{"compound": "exchange reaction Ti(CH3)Cl3(g) + Al(CH3)3(g) → Ti(CH3)2Cl2(g) + Al(CH3)2Cl(g)", "method": "CCSD(T)//ωB97X-D3(BJ)", "remark": "not checked against measurements", "enthalpy change of the reaction at 298 K [kJ mol⁻¹]": 4.8}